Compound & Space group & System & Functional & Remark & Result \\
\hline
the gas-phase reaction IrCp(CO)2 → IrCp(CO) + CO & - & - & a collision-limit estimate on CCSD(T)//PBE0-D3(BJ) with Lindemann falloff & not checked against measurements; a ground state's spin is unsure; the products need a change of spin & log10 of an upper bound on the rate constant in s⁻¹ (300 °C, in 100 Pa of N2) -7.2 \\
amorphous Si$_{3}$N$_{4}$ slab terminated by NH$_{2}$ (4.3 nm⁻²) and NH (4.3 nm⁻²) & - & O atom (in C6O6W; bonded to C; 3.0 Å above the adsorbate-free surface's top heavy atom; one of 4 alike) of reacted W(CO)6 (inserted into a surface Si-N bond), 0.86 nm⁻² coverage & HSE06 ΔSCF on r2SCAN+rVV10 geometries & its lab check passed, but had no case like this; one small patch, and a learned potential made the glass; the surface is metastable, as it has a lower form; other products may be lower & core-level O 1s binding energy (from the vacuum level of the adsorbate-free surface, calibrated to one measured line) 536.92 eV \\
MoP & P$\bar{6}$m2 & unsupported 0.84-nm-thick nanosheet with (10$\bar{1}$0) faces, made, 6 atomic layers thick, inequivalent surfaces, P termination on top, current in the [0001] direction at 300 K & r²SCAN & not checked against measurements & ballistic conductance per width 8.12 G₀/nm; ballistic conductance per cross-sectional area 0.749 ×10¹⁵ S/m²; ratio to the bulk's ballistic conductance per area 1.02; ratio to the bulk's conductivity (at the same constant relaxation time) 0.525 \\
amorphous oxide with a metal composition of In:Ga:Zn = 5:1:3 & - & In atom (bonded to 6 O; 3.58 Å from the defect) at an O vacancy (charge 0; the missing O was bonded to 2 In, 1 Ga and 1 Zn; nearest metals Ga at 1.8 Å, In at 2.1 Å, In at 2.1 Å, Zn at 2.5 Å and Ga at 3.5 Å) & r²SCAN & not checked against measurements; a learned potential made the glass; with the core hole its sign may differ & initial-state In 1s binding-energy shift (relative to its element's mean in the defect-free film) 0.10 eV; initial-state In 1s binding-energy shift (relative to the same atom without the defect) 0.25 eV \\
gaseous SiMe2Cl2⁺ & - & doublet, cation of: dichlorodimethylsilane & ωB97X-D3(BJ) & - & Hirshfeld charge on the Si atom 0.48 e; least positive Hirshfeld charge on one methyl ligand 0.11 e; most positive Hirshfeld charge on one methyl ligand 0.32 e; Hirshfeld charge on each Cl atom 0.05 e; Hirshfeld spin population on the Si atom 0.15; lowest Hirshfeld spin population on one methyl ligand 0.08 \\
H-terminated Si$_{0.5}$Ge$_{0.5}$(100)-(2×1) surface with one H per dimer atom & - & etch step (*Ge)(*GeH)(*Si)SiH + H2O2(g) → (*Ge)(*Si)SiH(OH) + *GeH(OH) (H2O2 breaking the Si-Ge dimer bond), 1.22 nm² cell, Si site starting with bonds of 1.49 Å to H, 2.36 Å to another Si, and 2.40 and 2.45 Å to Ge & r2SCAN+rVV10 & one random arrangement of the alloy & zero-point correction to the adsorption energy before reaction 0.03 eV; zero-point correction to the reaction energy (from the separated reactants to the product) 0.06 eV \\
homogeneous gas reaction in which SiHCl$_{3}$ and TiCl$_{4}$ swap ligands to yield SiCl$_{4}$ and TiHCl$_{3}$ & - & - & transition-state theory with Eckart tunneling on ωB97M-V//ωB97X-D3(BJ) & not checked against measurements & log10 of the reaction probability per collision (100 °C, high-pressure limit) -23.2; log10 of the reaction probability per collision (200 °C, high-pressure limit) -19.4; log10 of the reaction probability per collision (300 °C, high-pressure limit) -17.0; log10 of the reaction probability per collision (400 °C, high-pressure limit) -15.3 \\
reaction NbCp(CO)4(g) + 16/3 SiH2Cl2(g) → NbSi2(s) + 10/3 SiHCl3(g) + 5/3 CH3CCH(g) + 4 CO(g) + 5/2 H2(g) + 2/3 HCl(g) & - & - & ωB97M(2) with measured sublimation enthalpies and rev-vdW-DF2's formation energy of the solid & the same calculation in ωB97M-V missed its lab check & reaction enthalpy at 298 K 2.79 eV \\
gas-phase dissociation GeMe(CF3) → GeMe + CF3 & - & - & r2SCAN-D4//ωB97X-D3(BJ) & not checked against measurements & bond dissociation energy at 0 K 2.61 eV \\
a-InGaZnO$_{4}$ model prepared by cooling at 3 K/ps & - & O atom (bonded to 1 In and 4 Zn; 2.69 Å from the defect) at an O vacancy (charge +2; the missing O was bonded to 1 In, 1 Ga and 1 Zn; nearest metals Ga at 2.2 Å, In at 2.3 Å, Zn at 2.3 Å, Zn at 2.7 Å and Zn at 3.2 Å) & LAK on r2SCAN geometries & such values missed their lab check; a learned potential made the glass; the sign means little, as η is near 1 & quadrupole coupling C_Q of ¹⁷O -2.68 MHz \\
bare W(110) surface & - & surface W atom (bonded to H and 10 W; level with the adsorbate-free surface's top heavy atom; one of 3 alike) beside reacted Ta(NMe2)5 (split into C8H24N4Ta (on W) and C2H6N (on W)), 0.88 nm⁻² coverage & r2SCAN+rVV10 & other products may be lower & bond length W-H 2.21 Å; shortest bond length W-W 2.66 Å; longest bond length W-W 3.17 Å \\
gas-phase reaction SeH(iBu) → SeH + iBu & - & - & a collision-limit estimate on ωB97M-V//PBE0-D3(BJ) & not checked against measurements & log10 of an upper bound on the high-pressure rate constant in s⁻¹ (200 °C) -10.6; log10 of an upper bound on the high-pressure rate constant in s⁻¹ (300 °C) -5.6; log10 of an upper bound on the high-pressure rate constant in s⁻¹ (400 °C) -2.1 \\
substitutional nitrogen impurity (N_O) in an amorphous oxide of In and Zn in the atomic ratio 1:3 & - & at the oxygen position bound to zinc at 1.95, 1.99 and 2.04 Å and to indium at 2.08 Å before defect formation & HSE06 & a learned potential made the glass; not checked against measurements, and a related check on crystals missed; the RPA puts such levels lower in energy; one site in one model; may include the glass's own relaxation & transition level below conduction band (+1/-1) 0.51 eV \\
amorphous Al$_{2}$O$_{3}$ with an amorphous HfO$_{2}$ overlayer & - & Hf atom (bonded to 6 O at 1.98 to 2.65 Å and 1 Al at 2.90 Å; 1.8 Å from the defect's centre; 0.3 Å into the amorphous HfO2 from the interface) at an O vacancy (charge 0; 0.5 Å into the amorphous Al2O3 from the interface) in a stack & HSE06 & one small model of the interface & intrinsic-atomic-orbital (IAO) charge of Hf (ground state) 1.41 e \\
one K atom on freestanding single-layer graphene hosting a DV(555-777) defect & - & - & rev-vdW-DF2 on r2SCAN+rVV10 geometries & the same calculation in r2SCAN+rVV10 missed its lab check & binding energy (at its deepest site, against the free atom, positive if bound) 2.37 eV; energy relative to the free atom (at the transition state for passing through) 9.52 eV; energy relative to an adatom on the pristine sheet (at its deepest site) -1.12 eV; energy relative to an adatom on the pristine sheet (at the transition state for passing through) 10.76 eV \\
polar orthorhombic (Pca21) HfO2 with Tm on 12.5% of the cation sites and compensating vacancies on 3.12% of the O sites & - & stress-free, one quasi-random Hf28Tm4O62 cell, single domain, axis 1 the long one and 3 along the polarization as counted from fluorite & r2SCAN+rVV10 & not checked against measurements & elastic constant C11 354 GPa; elastic constant C22 391 GPa; elastic constant C33 395 GPa; elastic constant C23 135 GPa; elastic constant C13 118 GPa; elastic constant C12 152 GPa \\
the reaction Ir(MeCp)(chd)* → Ir(chd)* + (MeCp)* on Ir(111) & - & chd: 1,3-cyclohexadiene & harmonic transition-state theory on r2SCAN+rVV10//rev-vdW-DF2 & the same calculation in rev-vdW-DF2 missed its lab check on barriers; the path may rise further; only an estimate, as no saddle converged & log10 of the forward rate constant in s⁻¹ (200 °C) 10.5; log10 of the forward rate constant in s⁻¹ (300 °C) 10.8; log10 of the forward rate constant in s⁻¹ (400 °C) 11.0; log10 of the backward rate constant in s⁻¹ (300 °C, per site at unit coverages) -16.7; log10 of the reaction probability per collision from the gas (300 °C) 0.0 \\
H at an interstitial site in amorphous In-Ga-Zn oxide (In:Ga:Zn = 5:1:6 at. ratio) & - & structure 5, 162 atoms per cell & HSE06 & a learned potential made the glass; not checked against measurements; the RPA puts such levels lower in energy & transition level below conduction band (+1/-1, between each charge's most stable site, counting only the hydride at -1) -0.84 eV \\
β-Ga2O3 (C2/m) with Nb on 4.17% of the Ga sites (1.6×10²¹ cm⁻³) & - & periodic array of neutral dopants, site beside 6 O, at the undoped r2SCAN lattice, site symmetry m, no spin-orbit coupling & HSE06 on r2SCAN geometries & not checked against measurements; dopant states pin the Fermi level, so the carrier count is an estimate & Fermi level above the conduction band edge (undoped host with as many electrons in rigid bands) 0.207 eV; density of states at the Fermi level (undoped host with as many electrons in rigid bands) 4.8e+20 per eV per cm³ \\
amorphous oxide of In and Ga in the atomic ratio 3:1 & - & In atom (neighbours O at 2.07, 2.14, 2.20, 2.21 and 2.27 Å; H at 1.83 Å; nearest metal In at 3.04 Å; 1.83 Å from the defect) at an O vacancy holding two H (charge 0; as two H on metals; the missing O was bonded to 3 In; nearest metals In at 1.9 Å, In at 2.1 Å, In at 2.1 Å, In at 3.7 Å and In at 3.7 Å) & r²SCAN & not checked against measurements; a learned potential made the glass; with the core hole its sign may differ & initial-state In 1s binding-energy shift (relative to its element's mean in the defect-free film) -0.24 eV; initial-state In 1s binding-energy shift (relative to the same atom without the defect) -0.28 eV \\
the 180° domain wall on (100) in polar orthorhombic (Pca21) Hf0.5Zr0.5O2 & - & with the tetragonal pattern kept and the polar layers in register, cations ordered in planes that alternate along c, at +1% biaxial strain across the polar axis & r2SCAN+rVV10 & not checked against measurements; the cell's two walls differ & wall energy 227.6 mJ/m²; barrier for the whole wall to move one step (with oxygen staying in its cation tetrahedron) 108.1 mJ/m²; field that removes the barrier for the whole wall to move at 0 K (with oxygen staying in its cation tetrahedron) 13 MV/cm \\
otherwise clean Si(001)-2×1 & - & reaction Cl* + H* → HCl(g) (recombinative desorption) at the two atoms of one dimer (Si-Cl and Sn-H), 2.36 nm² cell & transition-state theory on rev-vdW-DF2//r2SCAN+rVV10 & r2SCAN+rVV10 missed its lab check on barriers; the products lie above the transition state & log10 of the rate constant of crossing the barrier in s⁻¹ (400 °C) 1.5; log10 of the rate constant of crossing the barrier in s⁻¹ (600 °C) 4.2; log10 of the rate constant of crossing the barrier in s⁻¹ (800 °C) 5.9; log10 of the rate constant of crossing the barrier in s⁻¹ (1000 °C) 7.0 \\
gas-phase dissociative electron attachment e⁻ + NbEtCl4 → NbEtCl3⁻ + Cl & - & - & r2SCAN-D4//ωB97X-D3(BJ) & not checked against measurements & thermochemical threshold energy at 0 K 1.46 eV \\
gas-phase reaction Al(hfac)Cl2 → Al(CF3C(O)CHCO)Cl2 + CF3 & - & hfac: hexafluoroacetylacetonate & a collision-limit estimate on ωB97M-V//PBE0-D3(BJ) with Lindemann falloff & not checked against measurements & log10 of an upper bound on the rate constant in s⁻¹ (300 °C, in 100 Pa of N2) -16.0 \\
fluorinated monoclinic HfO2(-111), with 18.3 F per nm² & - & ligand transfer F* + AlCl(CH3)2 → CH3* + AlFCl(CH3), which hands CH3 to a top Hf atom (originally bonded to 5 F and 3 O), 1.31 nm² cell & rev-vdW-DF2//r2SCAN+rVV10 & not checked against measurements; the starting site has a lower form; the surface is metastable, as it has a lower form & adsorption energy before reaction (negative if bound) -1.16 eV \\
homogeneous gas reaction in which Rh(CH$_{2}$CHCH$_{2}$)(CO)$_{2}$ and Al(CH$_{3}$)$_{3}$ swap ligands to yield Rh(CH$_{3}$)(CO)$_{2}$ and Al(CH$_{2}$CHCH$_{2}$)(CH$_{3}$)$_{2}$ & - & - & ωB97X-D3(BJ) & - & Rh-C distance (new bond in the first product) 2.04 Å; Rh-C Mayer bond order (new bond in the first product) 0.86; Hirshfeld charge on the Rh in the first product 0.23 e; Al-C distance (new bond in the second product) 2.00 Å; Al-C Mayer bond order (new bond in the second product) 1.48; Hirshfeld charge on the Al in the second product 0.49 e \\
N on O's site in amorphous In-Ga-Zn oxide (In:Ga:Zn = 1:3:2) & - & charge 0, with N bonded to Ga at 1.92 Å, Zn at 1.99 Å, Zn at 1.99 Å, Zn at 2.02 Å & r²SCAN & a learned potential made the glass & Bader charge of that N -1.23 e \\
gas-phase dipolar dissociation e⁻ + SnCl$_{2}$(AsH$_{3}$) → SnCl$_{2}$⁻ + AsH$_{3}$⁺ + e⁻ & - & - & r2SCAN-D4//ωB97X-D3(BJ) & not checked against measurements & thermochemical threshold energy at 0 K 8.42 eV \\
hydroxylated α-cristobalite SiO$_{2}$(101) (single silanols, 4.9 OH/nm²) & - & O atom (in C8H19N2OW; bonded to H and W; accepting an H bond from O, donating an H bond to O) of the adsorbed product of the step O-W(NtBu)2(NMe2)* + H2O → O-W(NtBu)2(OH)* + HNMe2 (earlier: W(NtBu)2(NMe2)2 binds at O-H and loses NMe2 as HNMe2), 0.61 nm⁻² coverage & r2SCAN ΔSCF on r2SCAN+rVV10 geometries & not checked against measurements; the product may have lower forms & core-level O 1s binding-energy shift (relative to O bonded to 2 H in gaseous H2O) -2.32 eV; initial-state part of the O 1s shift (relative to O bonded to 2 H in gaseous H2O) 0.72 eV; final-state (screening) part of the O 1s shift (relative to O bonded to 2 H in gaseous H2O) -3.04 eV \\
tetragonal (P42/nmc) ZrO2 with Lu on 6.25% of the cation sites and Nb on 6.25% of the cation sites & - & stress-free, one quasi-random Zr28Lu2Nb2O64 cell & HSE06 on r2SCAN+rVV10 geometries & not checked against measurements & highest filled level relative to the polar Pca21 phase's (aligned at the anions) -0.12 eV; lowest empty level relative to the polar Pca21 phase's (aligned at the anions) 0.00 eV \\
BaF2 & Fm-3m & fluorite-type structure & r²SCAN & - & Bader charge of Ba (on the site beside 8 F) 1.71 e; Bader charge of F (on the site beside 4 Ba and 6 F) -0.86 e \\
Ta$_{2}$N & P$\bar{3}$1m & interstitial Ni (Ni$_\text{i}$) diffusion & PBEsol on r2SCAN geometries & not checked against measurements & migration barrier (within the (001) plane) 2.01 eV; migration barrier (in all three dimensions) 3.02 eV; solution energy at the highest saddle (against bulk Ni) 5.25 eV \\